DFT results

| Crystal | System | Theory | Remark | Log10 of the net rate per site in s⁻¹, ignoring competing reactions (150 °C) | Log10 of the net rate per site in s⁻¹, ignoring competing reactions (250 °C) | Log10 of the net rate per site in s⁻¹, ignoring competing reactions (350 °C) |
|---|---|---|---|---|---|---|
| amorphous HfO2 with no terminating surface groups | reaction Ru(tmm)(CO)3 → Ru(tmm)(CO)2* + CO (Ru(tmm)(CO)3 = tricarbonyl(trimethylenemethane)ruthenium) at a full inhibitor layer of butanethiol (bound by BuSH → C4H9S* + H*; 0.8 per nm²), 1.19 nm² cell, gas at 10 Pa | transition-state theory on rev-vdW-DF2//r2SCAN+rVV10 | not checked against measurements; from a constrained structure, not a true saddle; one patch of a glass that a learned potential made; with estimated vibrations | -14.8 | -12.2 | -10.3 |